According to HSE06, hexagonal dihafnium sulfide (space group P63/mmc) (+1.2% strain applied along the [11-20] axis) (remark: doubtful) has a mean density of states in a window of roughly ±0.2 eV centred on EF of 0.319 states/eV per atom.